Computed values

Calculations on Y2NiZnO6 (R-3) with r2SCAN+rVV10 (remark: doubtful) yield a hole mass (harmonic mean over directions) of 1.805 m_e.

Calculations on MgPb₄S₄Se (C2/m) with r²SCAN yield a hole mass (harmonic mean over directions) of 0.232 m_e.